Computed values

Mg$_{2}$N$_{3}$Nb (Cmc2$_{1}$) by r²SCAN => shear modulus μ 52.1 GPa, modulus of elasticity in tension 137 GPa, Poisson's ratio 0.32, crystal density 3.86 g/cm^3, bulk modulus 118 GPa, universal elastic anisotropy index 1.3
Ir$_{4}$NiP$_{3}$Y$_{2}$ (P-4m2), 193Ir Mössbauer spectroscopy by r²SCAN => mean IS (vs. metallic Ir) 0.08 mm/s
Mg$_{2}$SSb (R-3m) by r²SCAN => R(450 nm) 33 %, R(550 nm) 47 %, R(633 nm) 52 %, R(650 nm) 53 %
GeRh$_{2}$Sc (P4/mmm) by r²SCAN => zz component of the Sc electric-field-gradient tensor in its principal axis system -1.25 ×10²¹ V/m², asymmetry parameter of the electric field gradient at Sc 0.00, modulus of the scandium nuclear quadrupole coupling e²Qq/h 6.63 MHz, maximum scandium nuclear quadrupole resonance (NQR) frequency 1.42 MHz, zz component of the Rh electric-field-gradient tensor in its principal axis system -2.96 ×10²¹ V/m², asymmetry parameter of the electric field gradient at Rh 0.53
AmSi2O2N2 (P1) by r2SCAN shifted to the HSE06 gap => theoretical absorption onset relative to the band gap 0.05 eV, energy at which direct absorption first reaches 10 per micrometre 2.24 eV, ideal solar cell efficiency for a 0.5 μm thick absorber with direct absorption only 29.0 %
AmCa$_{2}$LaMn$_{4}$O$_{12}$ (Pm) by r2SCAN+U => theoretical E$_{g}$ (with SOC) 0.00 eV
hexagonal Laves phase Be$_{2}$W by r²SCAN => zz component of the W electric-field-gradient tensor in its principal axis system -3.37 ×10²¹ V/m², asymmetry parameter of the electric field gradient at W 0.00
La$_{3}$NZn (R-3c) by r2SCAN+rVV10 => N 2p electron count per atom (filled states) 3.9, barycentre of the filled part of the N 2p band referenced to the Fermi energy -3.11 eV
Sc3Pd2Zn7 (R-3m) by r²SCAN => bandwidth of hyperbolic dispersion 0.00 eV, mean imaginary dielectric constant ε₂ due to interband transitions at wavelengths of 800 to 2500 nm 41
La2Au4SnBi (P-3m1) by r²SCAN => zz component of the Bi electric-field-gradient tensor in its principal axis system -42.4 ×10²¹ V/m², asymmetry parameter of the electric field gradient at Bi 0.00, modulus of the bismuth nuclear quadrupole coupling e²Qq/h 433 MHz, maximum bismuth nuclear quadrupole resonance (NQR) frequency 72.1 MHz
Hf2MoZn2 (Cmmm) by r²SCAN => ω$_{p}$ 4.50 eV, √⟨v_F²⟩ 4.33 ×10⁵ m/s, product of resistivity and mean free path 11.4 ×10⁻¹⁶ Ω m², lowest Drude plasma frequency 2.55 eV, maximum Drude plasma frequency 5.64 eV, ρ × λ (best axis) 7.68 ×10⁻¹⁶ Ω m²
Li4Ba3As4 (Immm) by HSE06 => theoretical min. direct gap 0.67 eV, theoretical E$_{g}$ (with SOC) 0.53 eV, theoretical minimum direct band gap with spin-orbit coupling 0.63 eV
La$_{8}$Sb$_{3}$Si$_{3}$ (C2) by r2SCAN+rVV10 => magnetization M 0.00 μB/atom
LaPdAsO (P4/nmm) by r²SCAN => bulk modulus K 90 GPa
Na$_{3}$O$_{3}$SeV (R3c) by r2SCAN shifted to the HSE06 gap => refractive index perpendicular to the c axis at 589 nm 1.93, refractive index n$_{c}$ at 589 nm 2.12
Ba5Cu2In (I4/mcm) by r²SCAN => volume-specific absorption cross-section σ$_{abs}$/V of a small sphere in H₂O (400–700 nm) 38 μm²/μm³, volume-specific absorption cross-section σ$_{abs}$/V of a small sphere in H₂O (700–1350 nm) 7.0 μm²/μm³
RhSbSr (Pnma) by r²SCAN => product of resistivity and electron mean free path along the least favourable axis 24.6 ×10⁻¹⁶ Ω m²
BrMoO$_{4}$Tb (P-1) by r²SCAN => shear modulus μ 22.0 GPa, modulus of elasticity in tension 58.4 GPa, Poisson's ratio 0.33, crystal density 5.34 g/cm^3, bulk modulus 55.6 GPa, universal elastic anisotropy index 4.4
AsCa$_{3}$Pt$_{8}$ (R3m) by r²SCAN => optical dielectric constant (real part, 633 nm) -0.99, dielectric loss factor ε″ at 633 nm wavelength 20
AuBa$_{2}$PaS$_{5}$ (Cmc2$_{1}$) by r2SCAN+rVV10 => theoretical electronic band gap 0.54 eV
C$_{14}$H$_{20}$N$_{2}$O$_{3}$ (C2) by r2SCAN+rVV10 => mean C Bader volume 8.7 Å³, mean H Bader volume 5.6 Å³, mean O Bader volume 16.3 Å³, mean N Bader volume 13.0 Å³
SrAgMnCl6 (P-31c) by r2SCAN+U+rVV10 => ω$_{p}$ 1.27 eV, √⟨v_F²⟩ 2.62 ×10⁵ m/s, product of resistivity and mean free path 85.6 ×10⁻¹⁶ Ω m², lowest Drude plasma frequency 1.07 eV, maximum Drude plasma frequency 1.60 eV, ρ × λ (best axis) 58.4 ×10⁻¹⁶ Ω m²
Br$_{2}$CuFe$_{2}$I$_{6}$ (P-1) by r2SCAN+U+rVV10 => Cu-projected spin moment magnitude from a calculation with spin-orbit coupling 0.23 μB, Fe-projected spin moment magnitude from a calculation with spin-orbit coupling 3.71 μB, Br-projected spin moment magnitude from a calculation with spin-orbit coupling 0.15 μB
AgAuF$_{6}$Ni (P-31c) by r2SCAN+U => rate of change of the band gap with pressure -59.4 meV/GPa, theoretical band gap volume deformation potential 2.69 eV, theoretical change in the smallest direct energy gap per unit volumetric strain 2.69 eV, normalized volume derivative of the magnetic moment, (V/M)(dM/dV) 0.34, bulk modulus 45.3 GPa
CuLa$_{3}$Zn$_{2}$ (Cmmm) by r²SCAN => mean atoms-in-molecules (AIM) charge on La 1.15 e, mean atoms-in-molecules (AIM) charge on Cu -1.28 e, mean atoms-in-molecules (AIM) charge on Zn -1.08 e
MgCu3Au4 (Pmma) by r²SCAN => mean atoms-in-molecules (AIM) charge on Mg 1.64 e, mean atoms-in-molecules (AIM) charge on Cu 0.29 e, mean atoms-in-molecules (AIM) charge on Au -0.63 e
AtCl$_{3}$Tl$_{4}$ (Cmmm) by r2SCAN shifted to the HSE06 gap+SOC => theoretical absorption onset relative to the band gap 0.24 eV, energy at which direct absorption first reaches 10 per micrometre 2.81 eV, absorption coefficient at 589 nm from direct transitions 0.94 per μm, ideal solar cell efficiency for a 0.5 μm thick absorber with direct absorption only 18.7 %
TiVCr (I4mm) by r²SCAN => modulus of the vanadium nuclear quadrupole coupling e²Qq/h 1.62 MHz, maximum vanadium nuclear quadrupole resonance (NQR) frequency 0.348 MHz, zz component of the Cr electric-field-gradient tensor in its principal axis system 0.84 ×10²¹ V/m², asymmetry parameter of the electric field gradient at Cr 0.00, modulus of the chromium nuclear quadrupole coupling e²Qq/h 3.06 MHz, maximum chromium nuclear quadrupole resonance (NQR) frequency 1.53 MHz
AuCuGe$_{2}$Y$_{2}$ (P3m1) by r²SCAN (remark: metallic, and in good metals electrons carry most of the heat) => K/G 1.87, speed of sound (longitudinal) 4.51 km/s, transverse acoustic velocity 2.52 km/s, mean sound velocity v$_{m}$ 2.80 km/s, characteristic Debye temperature Θ 308 K, minimum lattice contribution to the thermal conductivity 0.72 W/m-K
Fe$_{3}$O$_{14}$P$_{4}$Sr (P2$_{1}$/c) by r2SCAN+U => Fe 3d electron count per atom (filled states) 6.2, normalized first moment of the occupied Fe 3d projected density of states about the VBM -3.30 eV, P 3p electron count per atom (filled states) 1.1, normalized first moment of the occupied P 3p projected density of states about the VBM -7.18 eV, O 2p electron count per atom (filled states) 5.1, normalized first moment of the occupied O 2p projected density of states about the VBM -4.85 eV
AgCdScBr6 (P-31c) by r2SCAN+rVV10 => formation energy from the elements -1.28 eV per atom
F$_{15}$Fe$_{5}$K$_{3}$ (Pbam) by r2SCAN+U => minimum iron–fluorine bond distance d$_{min}$ 1.92 Å, minimum potassium–fluorine bond distance d$_{min}$ 2.71 Å